According to PBEsol, Al2PSb (Pmc21) has a calculated bandgap energy of 0.75 eV.
According to HSE03+SOC, ZrHfCa2SbP3 (Pm) ((001)-plane biaxial strain: +1%) has a density of states N(E) averaged over approximately EF ± 0.2 eV of 0.117 states/eV per atom, a strain energy of 1.977 meV per atom and a ⟨σ∥⟩ (tension positive) of 1.387 GPa.